Computed values

Within DFT (PBE), orthorhombic HfO8Si2Sn (space group Fmm2) (remark: doubtful: it includes the strain energy of another functional's geometry) is found to have a formation enthalpy of -2.51 eV per atom.
KCdCl3 (space group Pm-3m) was studied in MACE-MPA-0 (machine-learned potential), where its atomic volume equals 29.2 A^3/atom.
Within DFT (PBEsol), a (010) slab of monoclinic CdHgTe3Zn (space group Cm) (6.9 Å film) is found to have an ionisation energy of 5.21 eV.
A (100) slab of tetragonal Cu2LaSi2 (space group I4/mmm) (6.2 Å film) was studied in DFT (PBEsol), where its surface energy γ equals 1.65 J/m^2.
The (11-20) surface of In3PAsSb (space group P3m1) (4.4 Å film) was studied in DFT (PBEsol), where its ionisation energy equals 5.09 eV.
A (110) slab of cubic BP (6.4 Å film) was studied in r2SCAN+D3(BJ), where its ionisation energy equals 5.96 eV.
A sheet of trigonal MoSSe (space group P3m1) (5 layers) was studied in DFT-LDA (remark: doubtful), where its ionisation energy equals 4.03 eV.
Within PET-MAD-S 1.6 (machine-learned potential), Pb2Si4C5Ge (space group Pm) is found to have an atomic volume of 14.4 A^3/atom.
A neutral O vacancy defect in cubic O4SiZr (space group F-43m) (24-atom cell) was studied in DFT (PBEsol), where its calculated largest eigenvalue gap in the neighborhood of the Fermi level equals 3.332 eV and its calculated E_LUMO − E_HOMO equals 3.332 eV. When undoped O4SiZr (body-centred tetragonal, I41/amd) is measured, the band gap is 6.5 eV (approximate experimental value).
orthorhombic CaSn (space group Cmcm) was studied in DFT (PBE), where its calculated VBM–CBM gap equals 0.00 eV.
A (11-20) slab of rhombohedral BiCsF6 (space group R-3) (12.4 Å film) was studied in DFT (PBE), where its EA equals 6.64 eV.
CeIr2P2 (space group P4/nmm) was studied in PET-OMat-S (machine-learned potential), where its formation enthalpy equals -1.06 eV per atom.
A sheet of monoclinic HfS2Se2Sn (space group Pm) (1 layer) was studied in PET-OMat-S+D3(BJ) (machine-learned potential), where its formation enthalpy equals -0.85 eV per atom.
The (001) surface of rock-salt AgCl (space group Fm-3m) (14.0 Å film) was studied in DFT (r2SCAN), where its EA equals 4.20 eV. When AgCl (Fm-3m) is measured, the electron affinity is 3 eV.
trigonal Al2GaIn3N6 (space group P3m1) was studied in DFT (r2SCAN), where its unit-cell parameter a equals 3.334 angstrom and its lattice constant c equals 16.38 angstrom.
Sb substituting for As in a sheet of As (1 in 32) was studied in DFT (PBEsol) (remark: doubtful: the cells may differ in a second way, such as a distortion that only some of them made, so their differences needn't come from the stated change), where its unit-cell parameter a equals 3.742 angstrom, its b equals 4.296 angstrom, its geometric thickness (center to center of the outermost atoms) equals 2.927 angstrom and its relative change in area per atom equals -1.782 %.
A neutral Ag vacancy (site 1 of 2) in Ag6InSn (space group P4/mmm) (32-atom cell, from the pure elements) was studied in r2SCAN+D3(BJ) (remark: doubtful: it includes the strain energy of another functional's geometry), where its E_form equals 0.73 eV.
The (11-20) surface of Al2CO (space group R3m) (6.5 Å film) was studied in DFT (PBEsol), where its EA equals 4.70 eV.
A (11-20) slab of rhombohedral Si3Sn (space group R3m) (8.1 Å film, hydrogen-capped) was studied in hybrid DFT (HSE06), where its calculated direct gap Eg,dir equals 1.803 eV.
A (100) slab of orthorhombic GeNiPtSi (space group Pmn21) (5.3 Å film) was studied in DFT (PBE), where its WF equals 4.64 eV.
Within DFT (PBE), a neutral Mo vacancy defect in gamma-CMo (space group P-6m2) (36-atom cell) is found to have a DOS within ~0.4 eV of EF of 0.317 states/eV per atom.
Within DFT (PBE), tetragonal Au4KSn2 (space group I4/mcm) is found to have a unit-cell parameter a of 9.078 angstrom and a lattice constant c of 8.374 angstrom.
A (11-20) slab of WC-type NTa (8.8 Å film) was studied in DFT (PBE), where its WF equals 4.52 eV. Experimentally, NTa (phase not stated) has a work function of 4.3 eV (film, approximate, gate metal).
Within DFT (r2SCAN), a sheet of monoclinic PtSSe5Sn2 (space group Cm) (2 layers) is found to have a calculated VBM–CBM gap of 1.54 eV.